formula & case & functional & remark & total ionization cross section at an incident electron energy of 70 eV [Å²] & total ionization cross section at an incident electron energy of 100 eV [Å²] & total ionization cross section at an incident electron energy of 200 eV [Å²] & total ionization cross section at an incident electron energy of 500 eV [Å²] & total ionization cross section at an incident electron energy of 1000 eV [Å²] \\
\hline
gaseous InMe(NCO) & name: (isocyanato)(methyl)indium & binary-encounter-Bethe (BEB) theory on G0W0 levels//ωB97X-D3(BJ) & not checked against measurements & 12.4 & 12.3 & 10.2 & 6.30 & 3.90 \\
gaseous VCl3(NCO) & name: trichloro(isocyanato)vanadium & binary-encounter-Bethe (BEB) theory on G0W0 levels//ωB97X-D3(BJ) & not checked against measurements & 17.6 & 17.3 & 14.0 & 8.40 & 5.13 \\
gaseous Ti(iPr)(OMe)3 & name: isopropyltrimethoxotitanium & binary-encounter-Bethe (BEB) theory on G0W0 levels//ωB97X-D3(BJ) & not checked against measurements & 28.1 & 27.7 & 22.4 & 13.4 & 8.15 \\
gaseous Al(tBu)Cl2 & name: (tert-butyl)dichloroaluminium & binary-encounter-Bethe (BEB) theory on G0W0 levels//ωB97X-D3(BJ) & not checked against measurements & 21.1 & 20.2 & 15.6 & 8.95 & 5.37 \\
gaseous Si(NMe2)3(OiPr) & name: tris(dimethylamino)(isopropoxy)silane & binary-encounter-Bethe (BEB) theory on G0W0 levels//ωB97X-D3(BJ) & not checked against measurements & 39.7 & 38.7 & 30.7 & 17.9 & 10.9 \\
gaseous GeHBr & name: bromogermylene & binary-encounter-Bethe (BEB) theory on G0W0 levels//ωB97X-D3(BJ) & not checked against measurements & 8.76 & 7.99 & 5.78 & 3.15 & 1.85 \\
gaseous BH2 & name: boron dihydride & binary-encounter-Bethe (BEB) theory on G0W0 levels//ωB97X-D3(BJ) & not checked against measurements & 3.09 & 2.88 & 2.15 & 1.21 & 0.721 \\
gaseous HfH(iPr)3 & name: hydridotriisopropylhafnium & binary-encounter-Bethe (BEB) theory on G0W0 levels//ωB97X-D3(BJ) & not checked against measurements & 33.7 & 32.3 & 25.1 & 14.5 & 8.70 \\
gaseous Cu(OEt) & name: ethoxocopper & binary-encounter-Bethe (BEB) theory on G0W0 levels//ωB97X-D3(BJ) & not checked against measurements & 11.9 & 12.1 & 10.5 & 6.89 & 4.41 \\
gaseous MgH(vinyl) & name: hydrido(vinyl)magnesium & binary-encounter-Bethe (BEB) theory on G0W0 levels//ωB97X-D3(BJ) & not checked against measurements & 9.04 & 8.42 & 6.29 & 3.53 & 2.10 \\
gaseous ZnPh2 & name: diphenylzinc & binary-encounter-Bethe (BEB) theory on G0W0 levels//ωB97X-D3(BJ) & not checked against measurements & 31.2 & 30.4 & 24.4 & 14.6 & 9.01 \\
gaseous SnHEt & name: ethylhydridotin & binary-encounter-Bethe (BEB) theory on G0W0 levels//ωB97X-D3(BJ) & not checked against measurements & 11.5 & 10.6 & 7.92 & 4.42 & 2.63 \\